Simulation summary

crystal	space group	system	method	remark	result
FeMn2CoAl2	I4/mmm	-	hybrid DFT (HSE06)	-	density of states within about 0.4 eV of the Fermi level 0.337 states/eV per atom; spin polarisation near the Fermi level -32.25 %; largest spin moment on one atom 3.962 μB; energy of mixing from FeCo3Al2 and FeMn3Al2 in the P4/mmm structure 75.13 meV/atom
BaLaAu4	Cmmm	-	DFT (PBEsol)	-	density of states within about 0.4 eV of the Fermi level 0.575 states/eV per atom
TaVSi2SbP	P4mm	-	hybrid DFT (HSE06)	-	density of states within about 0.4 eV of the Fermi level 0.179 states/eV per atom; highest zone-centre vibration of the computed cell 498.0 cm⁻¹; energy of mixing from TaVSi2Sb2 and TaVSi2P2 in the P4mm structure 109.4 meV/atom
Ga2InNSbAs	Cm	-	hybrid DFT (HSE06)	-	density of states within about 0.4 eV of the Fermi level 0.028 states/eV per atom; energy of mixing from Ga2InNSb2 and Ga2InNAs2 in the Imm2 structure 16.93 meV/atom
ordered Ta1.5Nb0.5Rh2In	Amm2	-	DFT (PBEsol)	-	density of states within about 0.4 eV of the Fermi level 0.736 states/eV per atom; highest zone-centre vibration of the computed cell 241.0 cm⁻¹; energy of mixing from Ta2Rh2In and Nb2Rh2In in the I4/mmm structure 1.453 meV/atom
W3V	Fm-3m	-	DFT (LDA)	-	density of states within about 0.4 eV of the Fermi level 0.463 states/eV per atom
VMo	P4/nmm	2 + 2 superlattice	DFT (PBEsol)	-	density of states within about 0.4 eV of the Fermi level 0.808 states/eV per atom; shear modulus (Hill average) 88.18 GPa; Young's modulus (Hill average) 235.6 GPa; Drude plasma energy (mean over directions) 7.453 eV; Drude plasma energy (in the basal plane) 7.548 eV; Drude plasma energy (along c) 7.258 eV
MgMnNi4Au2N2	I4/mmm	-	WC	not the ground state	density of states within about 0.4 eV of the Fermi level 0.612 states/eV per atom; spin polarisation near the Fermi level -10.06 %; largest spin moment on one atom 3.051 μB
ordered SnMoS0.5Se3.5	P3m1	on the lattice of Ti2Mo2SSe7	DFT (r2SCAN)	-	density of states within about 0.4 eV of the Fermi level 0.305 states/eV per atom
ordered TiSe1.25Te0.75	P3m1	-	r2SCAN+rVV10	-	density of states within about 0.4 eV of the Fermi level 0.529 states/eV per atom
SrRu2GaAs	I4mm	-	hybrid DFT (HSE06)	-	density of states within about 0.4 eV of the Fermi level 0.160 states/eV per atom
Nb4S5Se3	Cm	-	r2SCAN+D3(BJ)-ATM	-	density of states within about 0.4 eV of the Fermi level 0.639 states/eV per atom